Calculated properties

HSE06 on r2SCAN geometries gives an O atom (bonded to 4 Zn; 3.38 Å from the defect) at an O vacancy (charge 0; the missing O was bonded to 4 Zn; nearest metals Zn at 1.7 Å, Zn at 1.8 Å, Zn at 1.9 Å, Zn at 2.1 Å and Zn at 3.2 Å) in amorphous InZnO_x (In/Zn = 1/5) (remark: such values missed their lab check; a learned potential made the glass; it may ionize in a larger cell; the sign means little, as η is near 1) a ¹⁷O NMR quadrupolar coupling parameter C_Q of 3.82 MHz.
r2SCAN predicts that an O atom (bonded to 4 In; 3.80 Å from the defect) at interstitial H (charge +1; as a hydroxyl; nearest metals Zn at 2.5 Å, In at 2.6 Å, In at 2.6 Å, In at 2.7 Å and In at 3.1 Å) in amorphous InZnO_x (In/Zn = 1/1) (remark: such values missed their lab check; a learned potential made the glass; includes a lasting rearrangement of the glass) has a ¹⁷O NMR quadrupolar coupling parameter C_Q of 2.53 MHz and a quadrupole asymmetry parameter η of 0.47.
r2SCAN with semicore states predicts that an O atom (bonded to 4 In at 2.13 to 2.24 Å) in amorphous In-Ga oxide (In:Ga = 3:1) (defect-free, quenched sample 7) (remark: such values missed their lab check; a learned potential made the glass) has a ¹⁷O NMR quadrupolar coupling parameter C_Q of 2.74 MHz.
HSE06 on r2SCAN geometries predicts that an O atom (bonded to 1 Ga and 2 Zn; 1.63 Å from the defect) at interstitial H (charge +1; as a hydroxyl; nearest metals Ga at 2.3 Å, Zn at 2.4 Å, Zn at 2.5 Å, Zn at 2.7 Å and Ga at 2.9 Å) in amorphous mixed oxide of indium, gallium and zinc in the atomic proportions 1:3:2 (remark: such values missed their lab check; a learned potential made the glass; includes a lasting rearrangement of the glass) has a ¹⁷O NMR quadrupolar coupling parameter C_Q of 4.07 MHz.
LAK on r2SCAN geometries predicts that an O atom (bonded to 2 In and 1 Ga; 3.45 Å from the defect) at an O vacancy (charge 0; the missing O was bonded to 1 In and 2 Ga; nearest metals Ga at 1.6 Å, In at 1.7 Å, Ga at 2.2 Å, Zn at 2.9 Å and In at 3.1 Å) in amorphous In-Ga-Zn oxide (In:Ga:Zn = 2:3:1) (remark: such values missed their lab check; a learned potential made the glass) has a ¹⁷O NMR quadrupolar coupling parameter C_Q of 5.42 MHz.
r2SCAN gives an O atom (bonded to 5 Zn; 3.65 Å from the defect) at interstitial H (charge +1; as a hydroxyl; nearest metals Ga at 2.5 Å, Zn at 2.6 Å, Zn at 2.9 Å, Zn at 2.9 Å and Zn at 3.0 Å) in amorphous GaZnO_x (Ga/Zn = 1/5) (remark: such values missed their lab check; a learned potential made the glass) a ¹⁷O NMR quadrupolar coupling parameter C_Q of 2.29 MHz and a quadrupole asymmetry parameter η of 0.38.
LAK on r2SCAN geometries gives an O atom (neighbours Zn at 1.89 Å (which has 5 O), Zn at 1.98 Å (2 O), Zn at 2.01 Å (5 O), In at 2.16 Å (6 O); 3.8 Å from the defect) at an O vacancy holding one H (charge -1; as H on metal; the missing O was bonded to 5 Zn; nearest metals Zn at 1.8 Å, Zn at 1.9 Å, Zn at 2.1 Å, Zn at 2.2 Å and Zn at 2.3 Å) in amorphous InZnO_x (In/Zn = 1/2) (remark: such values missed their lab check; a learned potential made the glass; it may ionize in a larger cell; metals trap two of the electrons, and in HSE06 such forms are almost never as stable as charge +1) a ¹⁷O NMR quadrupolar coupling parameter C_Q of -1.43 MHz and a quadrupole asymmetry parameter η of 0.28.
HSE06 on r2SCAN geometries predicts that an O atom (bonded to 2 Ga and 1 Zn; to 1 In, 2 Ga and 1 Zn without the defect; 2.84 Å from the defect) at interstitial H (charge +1; as a hydroxyl; nearest metals Ga at 2.5 Å, Zn at 2.5 Å, Zn at 2.6 Å, In at 2.8 Å and Ga at 3.0 Å) in amorphous In-Ga-Zn oxide (In:Ga:Zn = 1:2:1) (remark: such values missed their lab check; a learned potential made the glass) has a ¹⁷O NMR quadrupolar coupling parameter C_Q of 4.19 MHz.
r2SCAN with semicore states gives an O atom (bonded to 4 In at 2.09 to 2.27 Å) in amorphous InZnO_x (In/Zn = 2/1) (pristine structure from quench run 8) (remark: such values missed their lab check; a learned potential made the glass) a ¹⁷O NMR quadrupolar coupling parameter C_Q of -1.65 MHz.
LAK on r2SCAN geometries predicts that an O atom (bonded to 1 In and 2 Ga; 2.58 Å from the defect) at interstitial H (charge +1; as a hydroxyl; nearest metals Zn at 2.6 Å, In at 2.6 Å, Ga at 2.6 Å, In at 2.7 Å and Zn at 2.8 Å) in amorphous InGaZnO4 (remark: such values missed their lab check; a learned potential made the glass; includes a lasting rearrangement of the glass) has a ¹⁷O NMR quadrupolar coupling parameter C_Q of 4.81 MHz.
HSE06 on r2SCAN geometries predicts that an O atom (bonded to 3 Ga; 2.24 Å from the defect) at an O vacancy (charge +2; the missing O was bonded to 3 Ga; nearest metals Ga at 1.7 Å, Ga at 2.1 Å, Ga at 2.8 Å, Ga at 3.1 Å and Ga at 3.6 Å) in Ga2O3 in the amorphous state (remark: such values missed their lab check; a learned potential made the glass; includes a lasting rearrangement of the glass; the sign means little, as η is near 1) has a ¹⁷O NMR quadrupolar coupling parameter C_Q of -3.80 MHz.
r2SCAN predicts that an O atom (bonded to 2 In and 2 Zn; 3.44 Å from the defect) at an O vacancy (charge +2; the missing O was bonded to 2 In and 1 Ga; nearest metals In at 2.3 Å, In at 2.3 Å, Ga at 3.2 Å, Ga at 3.3 Å and Ga at 3.3 Å) in amorphous In-Ga-Zn oxide (In:Ga:Zn = 1:1:2) (remark: such values missed their lab check; a learned potential made the glass; includes a lasting rearrangement of the glass) has a ¹⁷O NMR quadrupolar coupling parameter C_Q of -2.38 MHz and a quadrupole asymmetry parameter η of 0.32.
LAK on r2SCAN geometries predicts that an O atom (bonded to 2 In and 3 Zn; to 1 In and 3 Zn without the defect; 3.26 Å from the defect) at interstitial H (charge -1; as H on metal; nearest metals Zn at 1.7 Å, In at 1.9 Å, Zn at 2.6 Å, In at 3.2 Å and In at 3.3 Å) in amorphous mixed oxide of indium, gallium and zinc in the atomic proportions 5:1:3 (remark: such values missed their lab check; a learned potential made the glass; usually not the lowest form at this charge; includes a lasting rearrangement of the glass) has a ¹⁷O NMR quadrupolar coupling parameter C_Q of 1.90 MHz.
LAK on r2SCAN geometries predicts that an O atom (bonded to 3 Ga; 2.65 Å from the defect) at an O vacancy holding one H (charge +1; as H on metal; the missing O was bonded to 3 Ga and 1 Zn; nearest metals Ga at 1.7 Å, Ga at 2.1 Å, Ga at 2.3 Å, Zn at 2.8 Å and Ga at 3.5 Å) in amorphous GaZnO_x (Ga/Zn = 5/1) (remark: such values missed their lab check; a learned potential made the glass) has a ¹⁷O NMR quadrupolar coupling parameter C_Q of 5.50 MHz.
HSE06 on r2SCAN geometries gives an O atom (bonded to 1 In and 2 Ga; 3.33 Å from the defect) at an O vacancy (charge 0; the missing O was bonded to 1 In and 2 Ga; nearest metals Ga at 1.4 Å, In at 1.7 Å, Ga at 2.6 Å, Ga at 3.5 Å and Ga at 3.5 Å) in amorphous InGaO_x (In/Ga = 1/5) (remark: such values missed their lab check; a learned potential made the glass; includes a lasting rearrangement of the glass) a ¹⁷O NMR quadrupolar coupling parameter C_Q of 6.21 MHz.
r2SCAN with semicore states gives an O atom (bonded to 2 In and 1 Ga at 1.86 to 2.11 Å) in amorphous InGaO_x (In/Ga = 2/1) (pristine structure from quench run 8) (remark: such values missed their lab check; a learned potential made the glass) a ¹⁷O NMR quadrupolar coupling parameter C_Q of 3.56 MHz.
LAK on r2SCAN geometries predicts that an O atom (bonded to 2 In, 1 Ga and 1 Zn; 3.26 Å from the defect) at an O vacancy (charge 0; the missing O was bonded to 3 In and 1 Ga; nearest metals Ga at 1.6 Å, In at 2.0 Å, In at 2.6 Å, In at 2.6 Å and In at 3.6 Å) in amorphous In-Ga-Zn oxide (In:Ga:Zn = 3:2:1) (remark: such values missed their lab check; a learned potential made the glass) has a ¹⁷O NMR quadrupolar coupling parameter C_Q of -1.84 MHz.
r2SCAN gives an O atom (bonded to 2 In and 2 Zn; 3.07 Å from the defect) at an O vacancy holding two H (charge 0; as two H on metals; the missing O was bonded to 1 In, 1 Ga and 2 Zn; nearest metals Ga at 1.8 Å, Zn at 2.1 Å, In at 2.4 Å, Zn at 2.6 Å and Ga at 3.3 Å) in amorphous mixed oxide of indium, gallium and zinc in the atomic proportions 1:1:4 (remark: such values missed their lab check; a learned potential made the glass; the sign means little, as η is near 1) a ¹⁷O NMR quadrupolar coupling parameter C_Q of 2.40 MHz and a quadrupole asymmetry parameter η of 0.93.
LAK on r2SCAN geometries gives an O atom (bonded to 2 Ga and 2 Zn; 3.22 Å from the defect) at an O vacancy holding one H (charge +1; as H on metal; the missing O was bonded to 2 In and 1 Zn; nearest metals In at 2.1 Å, Zn at 2.5 Å, Zn at 2.6 Å, In at 2.7 Å and Zn at 3.2 Å) in amorphous mixed oxide of indium, gallium and zinc in the atomic proportions 2:1:2 (remark: such values missed their lab check; a learned potential made the glass) a ¹⁷O NMR quadrupolar coupling parameter C_Q of 1.80 MHz.
LAK on r2SCAN geometries gives an O atom (bonded to 3 Ga; 3.32 Å from the defect) at an O vacancy (charge 0; the missing O was bonded to 2 Ga and 2 Zn; nearest metals Zn at 1.6 Å, Zn at 1.6 Å, Ga at 1.9 Å, Ga at 2.5 Å and Ga at 3.5 Å) in amorphous GaZnO_x (Ga/Zn = 2/1) (remark: such values missed their lab check; a learned potential made the glass) a ¹⁷O NMR quadrupolar coupling parameter C_Q of 3.76 MHz.
r2SCAN predicts that an O atom (bonded to 4 In; 2.52 Å from the defect) at interstitial H (charge -1; as H on metal; nearest metals In at 1.8 Å, In at 2.3 Å, In at 2.5 Å, In at 3.1 Å and In at 3.1 Å) in amorphous InZnO_x (In/Zn = 5/1) (remark: such values missed their lab check; a learned potential made the glass; usually not the lowest form at this charge; includes a lasting rearrangement of the glass) has a ¹⁷O NMR quadrupolar coupling parameter C_Q of -1.42 MHz and a quadrupole asymmetry parameter η of 0.35.
LAK on r2SCAN geometries predicts that an O atom (bonded to 1 Ga and 2 Zn at 1.80 to 1.92 Å) in amorphous GaZnO_x (Ga/Zn = 1/2) (pristine structure from quench run 5) (remark: such values missed their lab check; a learned potential made the glass) has a ¹⁷O NMR quadrupolar coupling parameter C_Q of 4.14 MHz.
LAK on r2SCAN geometries gives an O atom (bonded to 2 Ga and 2 Zn; 2.80 Å from the defect) at an O vacancy holding one H (charge -1; as H on metal; the missing O was bonded to 2 Ga and 2 Zn; nearest metals Ga at 1.7 Å, Zn at 2.1 Å, Ga at 2.3 Å, Zn at 2.4 Å and Zn at 2.8 Å) in amorphous Ga-Zn oxide (Ga:Zn = 1:1) (remark: such values missed their lab check; a learned potential made the glass; it may ionize in a larger cell; metals trap two of the electrons) a ¹⁷O NMR quadrupolar coupling parameter C_Q of 3.05 MHz.
HSE06 on r2SCAN geometries gives an O atom (bonded to 1 In and 2 Ga; 3.11 Å from the defect) at an O vacancy holding two H (charge 0; as two H on metals; the missing O was bonded to 3 Ga; nearest metals Ga at 1.6 Å, Ga at 2.1 Å, Ga at 2.4 Å, In at 3.3 Å and Ga at 3.4 Å) in amorphous In-Ga oxide (In:Ga = 1:1) (remark: such values missed their lab check; a learned potential made the glass; includes a lasting rearrangement of the glass) a ¹⁷O NMR quadrupolar coupling parameter C_Q of 5.92 MHz.